DFT results

| compound | symmetry | case | theory | remark | result |
|---|---|---|---|---|---|
| C3Cr2Ti2 | C2/m, no. 12 | - | mBEEF | - | computed energy band gap 0.00 eV |
| Cd6Se5Te | Pmm2 | neutral F interstitial, 24-atom cell, from the pure elements | r2SCAN | - | formation energy -2.04 eV |
| Al3As2GaP2 | P-1, no. 2 | - | LDA | doubtful: it includes the strain energy of another functional's geometry | formation energy -0.24 eV per atom |
| Co4PdSc5 | P4/mmm, no. 123 | - | MACE-MPA-0 (machine-learned potential) | - | elastic stiffness constant C44 44.71 GPa; polycrystalline Poisson's ratio ν (Hill average) 0.310; v_L (polycrystal) 5.609 km s⁻¹; transverse elastic wave velocity in the polycrystal 2.943 km s⁻¹; Debye characteristic temperature from elastic data 390.6 K |
| alpha-Cu3V2O8 | P-1 | Mn substituting for Cu (4-fold site), 1 in 6 | r2SCAN+rVV10 | - | cell spin magnetic moment 8 μB; largest atomic spin magnetic moment 3.386 μB |
| Se4TeV | C2/m, no. 12 | atomically thin sheet, 2-layer stack | LDA | - | work function 5.59 eV |
| Cl4Fr3K | Cmmm, no. 65 | - | PBEsol | - | bulk modulus 15 GPa |
| In5AsSb4 | I-4 | (100) surface, 5.1 Å film | PBEsol | - | ionization energy 4.42 eV |